Simulation summary

LaYO3 [C2/m] by vdW-DF2 => average volume per atom 16.1 Å^3/atom
Sr2BiSbO6 [R-3], at 4 GPa by r²SCAN => average volume per atom 14.4 Å^3/atom